LDA gives the point defect Se(As) in InGaAsSb (R3m) (1 in 7) a density of states within about 0.4 eV of the Fermi energy of 0.153 states/eV per atom. GGA-PBE gives the (100) surface of Cu2Sb-type MnAlGe (P4/nmm) (9.6 Å film) a total magnetic moment per atom of 0.74 μB per atom.